First-principles data

Ca<sub>2</sub>Mg<sub>4</sub>Zn (R-3m, No. 166); PBEsol+D3(BJ); density of states N(E) averaged over approximately E<sub>F</sub> ± 0.2 eV: 0.538 states/eV per atom
InNbO4 (Pnc2), Si substituting for In, 1 in 4; PBEsol+SOC; net spin magnetic moment per cell: 0.986 Bohr magnetons; maximum site-projected spin moment: 0.437 Bohr magnetons; highest atom-resolved orbital moment m<sub>L</sub> in absolute value: 0.019 Bohr magnetons
AlSnS<sub>2</sub> (I4/mcm, No. 140), (100) face, 7.8 Å thin film; hybrid DFT (HSE06); calculated E<sub>g</sub>: 0.00 eV
Sr<sub>2</sub>PdSn<sub>3</sub> (Fmmm, No. 69); SevenNet-0 (machine-learned potential); K<sub>0</sub>: 40 GPa
WMoS<sub>3</sub>Te (R3m, No. 160), neutral Te-on-Mo antisite defect (Te<sub>Mo</sub>), 54-atom host supercell; r²SCAN+D3(BJ); average nearest-neighbor outward relaxation at the defect site: 0.202 angstrom; displacement d<sub>max</sub> of the most displaced host atom: 0.329 angstrom
Cs<sub>2</sub>SiH<sub>6</sub> (P-3m1, No. 164); SCAN (remark: doubtful: it includes the strain energy of another functional's geometry); ΔH<sub>f</sub>: -0.27 eV per atom
Mn6Co6WGe5 (P-62m), middle pair; DFT (r2SCAN); density of states N(E) averaged over approximately E<sub>F</sub> ± 0.4 eV: 0.696 states/eV per atom; degree of spin polarisation around E<sub>F</sub>: -16.73 %; maximum site-projected spin moment: 3.273 Bohr magnetons
TaVO<sub>5</sub> (Pnma, No. 62), Br substitutional on O (Br<sub>O</sub>) (site 1 of 4), 1 out of 20; DFT (r2SCAN); calculated largest gap near E<sub>F</sub>: 1.568 eV; calculated energy separation between the highest filled and lowest empty states: 0.133 eV